Computed values

| formula | symmetry | method | result |
|---|---|---|---|
| NiCuAl | Cmcm | r²SCAN | number of electrons in occupied 3d states per Ni atom 9.0; barycentre of the filled part of the Ni 3d band referenced to the Fermi energy -2.14 eV; number of electrons in occupied 3d states per Cu atom 9.7; barycentre of the filled part of the Cu 3d band referenced to the Fermi energy -3.37 eV; number of electrons in occupied 3p states per Al atom 2.5; barycentre of the filled part of the Al 3p band referenced to the Fermi energy -4.35 eV |
| BaAuGa$_{2}$Sn | Imm2 | r²SCAN | interband imaginary permittivity ε″ at 0.5 eV 89; interband imaginary permittivity ε″ at 0.75 eV 46; interband imaginary permittivity ε″ at 1 eV 35; interband imaginary permittivity ε″ at 1.25 eV 22; interband imaginary permittivity ε″ at 1.5 eV 22; interband imaginary permittivity ε″ at 2 eV 17 |
| NaCuTiS$_{3}$ | Pnma | r²SCAN | VB1–VB2 splitting 0.00 eV |
| LaY$_{2}$Co$_{6}$ | P6/mmm | r²SCAN | highest spin moment in any atom-centred sphere 1.66 μ_B; energy of the lowest competing magnetic order relative to the lowest altermagnetic order -244 meV per magnetic atom |